Task: estimate the DFT (r2SCAN) result for Ag1 Cd8 Mg2 (P4/mmm, no. 123).
Answer: ρ_calc 7.39 g cm⁻³, energy above the lowest-energy combination of other phases 25 meV atom⁻¹, cohesive energy of the solid 1.39 eV per atom and total density of states (TDOS) at E_F 0.31 per eV per atom

Q: What does the RPA on the bulk modulus (on r2SCAN's orbitals) give for ZnGa2S4 (zinc thiogallate) (P-42m, no. 111)?
A: The RPA bulk modulus is 59 GPa.